When ZrTi2Ru3 (P4/mmm) is calculated with DFT (r2SCAN), the out-of-plane (c-axis) ρλ product is 17.83 10⁻¹⁶ Ω m².
We ran DFT (PBEsol) on tetragonal MoAgPt (I4mm) (in the MoRhPt lattice) and found that its out-of-plane (c-axis) ρλ product is 13.77 10⁻¹⁶ Ω m².
We ran DFT (PBEsol) on tetragonal AgCu$_2$ (I4/mmm) and found that its out-of-plane (c-axis) ρλ product is 8.000 10⁻¹⁶ Ω m².
When rhombohedral Ba$_2$Mg$_3$Si (R$\bar{3}$m) is calculated with DFT (r2SCAN), the out-of-plane (c-axis) ρλ product is 13.71 10⁻¹⁶ Ω m².
When trigonal CaLi$_2$As$_2$ (P$\bar{3}$m1) is calculated with DFT (PBEsol), the out-of-plane (c-axis) ρλ product is 151.9 10⁻¹⁶ Ω m².
We ran DFT (r2SCAN) on rhombohedral Sc$_2$In$_2$N (R$\bar{3}$m) and found that its out-of-plane (c-axis) ρλ product is 38.35 10⁻¹⁶ Ω m².
When tetragonal SrAl$_4$ (I4/mmm) (in the SrMg$_4$ lattice) is calculated with DFT (r2SCAN), the out-of-plane (c-axis) ρλ product is 9.167 10⁻¹⁶ Ω m².
We ran DFT (PBEsol) on Zn4SnSb (P4/mmm) and found that its out-of-plane (c-axis) ρλ product is 45.97 10⁻¹⁶ Ω m², its ν$_{VRH}$ is 0.325, its longitudinal sound velocity v$_l$ (polycrystalline) is 3.705 km s⁻¹, its transverse elastic wave velocity in the polycrystal is 1.885 km s⁻¹ and its elastic Debye temperature θ$_D$ is 227.6 K.
We ran DFT (r2SCAN) on TiPtZn (P-3m1) and found that its out-of-plane (c-axis) ρλ product is 35.67 10⁻¹⁶ Ω m².
When tetragonal SrCuSi$_3$ (I4mm) is calculated with DFT (PBEsol), the out-of-plane (c-axis) ρλ product is 53.64 10⁻¹⁶ Ω m².
We ran DFT (r2SCAN) on rhombohedral Ta$_2$V$_3$Nb (R$\bar{3}$m) and found that its out-of-plane (c-axis) ρλ product is 10.22 10⁻¹⁶ Ω m².
We ran r2SCAN+D3(BJ)-ATM on hexagonal TiBC (P6$_3$/mmc) and found that its out-of-plane (c-axis) ρλ product is 5.812 10⁻¹⁶ Ω m².
We ran DFT (r2SCAN) on hexagonal Sc$_2$Se (P6$_3$/mmc) and found that its out-of-plane (c-axis) ρλ product is 7.944 10⁻¹⁶ Ω m².
When rhombohedral In$_3$S (R$\bar{3}$m) (in the In$_3$Se lattice) is calculated with DFT (PBEsol), the out-of-plane (c-axis) ρλ product is 13.01 10⁻¹⁶ Ω m².
We ran DFT (PBEsol) on tetragonal Zr$_2$AuCu (I4/mmm) and found that its out-of-plane (c-axis) ρλ product is 8.507 10⁻¹⁶ Ω m², its ν$_{VRH}$ is 0.393, its longitudinal sound velocity v$_l$ (polycrystalline) is 4.080 km s⁻¹, its transverse elastic wave velocity in the polycrystal is 1.714 km s⁻¹ and its elastic Debye temperature θ$_D$ is 221.3 K.
When Zr2N (I41/amd) is calculated with DFT (PBEsol), the out-of-plane (c-axis) ρλ product is 22.62 10⁻¹⁶ Ω m² and the structural energy difference relative to the P42/mnm form is 2.16 meV atom⁻¹.
When tetragonal LaYCu$_2$ (P4/mmm) is calculated with DFT (r2SCAN), the out-of-plane (c-axis) ρλ product is 14.64 10⁻¹⁶ Ω m².
When Mg3Cu2In (P4/mmm) is calculated with DFT (PBEsol), the out-of-plane (c-axis) ρλ product is 10.25 10⁻¹⁶ Ω m².
When tetragonal YGaAl$_2$ (P4/mmm) is calculated with DFT (r2SCAN), the out-of-plane (c-axis) ρλ product is 11.42 10⁻¹⁶ Ω m².
When trigonal TaTiN (P$\bar{3}$m1) is calculated with DFT (r2SCAN), the out-of-plane (c-axis) ρλ product is 17.35 10⁻¹⁶ Ω m².
When tetragonal HfTiSi (P4/nmm) is calculated with DFT (r2SCAN), the out-of-plane (c-axis) ρλ product is 21.55 10⁻¹⁶ Ω m² and the structural energy difference relative to the P$\bar{6}$2m form is 28.48 meV atom⁻¹.
When BaCaCu2Si2 (P-3m1) is calculated with DFT (r2SCAN), the out-of-plane (c-axis) ρλ product is 30.89 10⁻¹⁶ Ω m².
When tetragonal LiNiP (P4/nmm) is calculated with DFT (PBEsol), the out-of-plane (c-axis) ρλ product is 13.50 10⁻¹⁶ Ω m².
When tetragonal TaRh$_2$Al$_3$ (P4mm) (in the TaAg$_2$Al$_3$ lattice) is calculated with DFT (r2SCAN) (remark: doubtful: a control may not isolate what it is meant to, or may not be quite as described), the out-of-plane (c-axis) ρλ product is 17.52 10⁻¹⁶ Ω m².
When tetragonal Ca$_2$Sn$_2$AsP (P4mm) is calculated with DFT (r2SCAN), the out-of-plane (c-axis) ρλ product is 85.18 10⁻¹⁶ Ω m².
We ran DFT (PBEsol) on tetragonal BaIr$_2$Si$_2$ (I4/mmm) (in the BaCo$_2$Si$_2$ lattice) and found that its out-of-plane (c-axis) ρλ product is 16.26 10⁻¹⁶ Ω m².
When rhombohedral Cd$_2$AuZn$_3$ (R$\bar{3}$m) is calculated with DFT (PBEsol), the out-of-plane (c-axis) ρλ product is 16.60 10⁻¹⁶ Ω m².
When trigonal Pt$_3$In$_2$Cu (P$\bar{3}$m1) is calculated with DFT (r2SCAN), the out-of-plane (c-axis) ρλ product is 13.03 10⁻¹⁶ Ω m².
When AlB2 (P6/mmm) is calculated with DFT (PBEsol), the out-of-plane (c-axis) ρλ product is 6.745 10⁻¹⁶ Ω m².
We ran DFT (r2SCAN) on tetragonal YRhCuSi$_2$ (I$\bar{4}$m2) (in the YAuCuSi$_2$ lattice) and found that its out-of-plane (c-axis) ρλ product is 8.039 10⁻¹⁶ Ω m².
When tetragonal Ag$_2$AlSn (P4/mmm) is calculated with DFT (r2SCAN), the out-of-plane (c-axis) ρλ product is 10.91 10⁻¹⁶ Ω m².
We ran DFT (PBEsol) on trigonal RuAl$_3$ (P$\bar{3}$m1) and found that its out-of-plane (c-axis) ρλ product is 6.705 10⁻¹⁶ Ω m².